Crystal & Space group & Case & Theory & Remark & Result \\
\hline
Mg2NiO3 & P-3m1 & (11-20) surface, 7.5 Å film & PBEsol+DMFT & - & largest long-lived d-shell local moment in the paramagnetic state 1.903 μ_B; largest equal-time local magnetic moment of any d shell 1.930 μ_B \\
Au$_4$Sn$_2$Bi$_3$ & C2/m & - & HSE12s & - & DOS within ~0.2 eV of E$_F$ 0.421 states/eV per atom \\
Cu$_2$ZnBr$_4$ & P-42m & - & HLE17 & - & hole effective mass (harmonic mean over directions) 1.496 m_e \\
HfV$_2$MoO$_{10}$ & Pmn2$_1$ & zirconium substituting for hafnium (Zr$_{Hf}$), sublattice concentration 1/4 & HSE & - & computed width of the largest electronic gap close to E$_F$ 3.484 eV; computed energy separation between the highest filled and lowest empty states 3.484 eV \\
MoTlOCl$_4$ & C2 & 2D sheet, 1 monolayer & HSE & - & magnetic moment per atom 0.14 μB per atom \\
Au$_3$Cu$_4$InSn$_8$ & P3m1 & neutral vacant tin site (VSn) (site 4 of 8), 48-atom simulation cell, with respect to the elemental phases & GGA-PBEsol & - & formation energy 1.70 eV \\
PtNi2 & - & (001) film, about 11 Å thick, with Fe for the outermost Ni & HSE & doubtful: the cells may be in different spin or electronic states, so their differences needn't come from the stated change & electron work function 4.75 eV \\
Pt$_3$SeS$_5$ & Cm & 2D sheet, 2 ML & r2SCAN+D3(BJ) & doubtful & ionization potential 5.62 eV \\
SrIrZnGa & R3m & - & GGA-PBEsol & - & DOS within ~0.4 eV of E$_F$ 0.490 states/eV per atom \\
WMo$_2$C$_3$ & P-62m & nitrogen substituting for carbon (NC), sublattice concentration 1/18 & HISS & - & DOS within ~0.4 eV of E$_F$ 0.096 states/eV per atom \\
InNiGe & F-43m & (110) surface, 10.4 Å film & HSE & - & computed band gap 0.00 eV \\
ordered ZrS$_{0.4}$Se$_{1.6}$ & P-1 & bismuth substituting for sulfur (BiS), sublattice concentration 1/4 & r²SCAN & - & computed energy separation between the highest filled and lowest empty states 0.000 eV \\
VSbO$_5$ & C2/c & bismuth substituting for antimony (Bi$_{Sb}$), sublattice concentration 1/4 & HSE & doubtful: it includes the strain energy of another functional's geometry & substitutional energy 2.69 eV \\
Mg2Mo3O8 & P63mc & Sr substituting for Mo, 1 in 6 & GGA-PBEsol & doubtful: the reference from which the result counts may be unsound & substitutional energy 1.21 eV \\
carborundum & P3m1 & oxygen substituting for carbon (OC) (site 1 of 5), sublattice concentration 1/35 & HSE & - & substitutional energy 0.42 eV \\
TiTaAl$_4$ & Cmcm & - & PBEsol+DMFT & - & largest long-lived d-shell local moment in the paramagnetic state 0.129 μ_B; largest equal-time local magnetic moment of any d shell 1.636 μ_B; quasiparticle mass enhancement factor m*/m$_b$ 1.088 \\
(100) CaMgCu surface & Pbcm & thickness t = 11.4 Å & HSEsol & doubtful: it includes the strain energy of another functional's geometry & γ$_{surf}$ 0.67 J m⁻² \\
Ga$_7$P$_3$As$_4$ & R3 & tellurium substituting for arsenic (TeAs) (site 2 of 2), sublattice concentration 1/8 & r²SCAN & - & length of lattice vector a 10.53 Å; c 9.737 Å; mean distance between the dopant and its 4 nearest neighbours 2.689 Å; change in cell volume per atom 3.026 % \\
ZrSc3N4 & Pm-3m & - & r²SCAN & - & length of lattice vector a 4.525 Å \\
HfTi$_2$Cu$_4$Si$_4$ & Imm2 & - & GGA-PBEsol & - & DOS within ~0.4 eV of E$_F$ 0.510 states/eV per atom; formation energy referenced to the Immm phases of Hf$_3$Cu$_4$Si$_4$ and Ti$_3$Cu$_4$Si$_4$ 10.31 meV atom⁻¹ \\
V5Si & Cmmm & - & GGA-PBEsol & - & lowest Γ-point phonon frequency excluding acoustic modes (imaginary reported as negative) 136.5 cm^-1 \\
(010) Pb$_4$O$_2$SBr$_2$ surface & C2/m & thickness t = 8.1 Å & HISS & doubtful: it includes the strain energy of another functional's geometry & γ$_{surf}$ 0.30 J m⁻² \\
(100) LaGa$_3$ surface & C2/m & thickness t = 10.9 Å & GGA-PBEsol & - & DOS within ~0.2 eV of E$_F$ 0.370 states/eV per atom \\
(101) Y$_2$ScTe$_2$ surface & P4/mbm & thickness t = 12.4 Å & HSE & - & DOS within ~0.2 eV of E$_F$ 0.636 states/eV per atom \\